When a S dopant on a F site (S_F) in alpha-CaF2 (1 in 16) is calculated with optB88-vdW (remark: doubtful: it includes the strain energy of another functional's geometry), the energy of substitution is 7.3 eV.
When an As dopant on a C site (As_C) in C1 Mo1 Si1 (I4mm, no. 107) (1 in 9) is calculated with DFT (PBEsol), the energy of substitution is -1.1 eV.
We ran rVV10 on a Bi dopant on a Pt site (Bi_Pt) in Pt1 Se4 Sn1 (P-3m1, no. 164) (1 in 4) and found that its energy of substitution is 1.0 eV.
We ran TPSS on P substituting for As (site 2 of 5) in In3Al2As5 (Cm) (1 in 15) (remark: doubtful: it includes the strain energy of another functional's geometry) and found that its energy of substitution is -0.1 eV.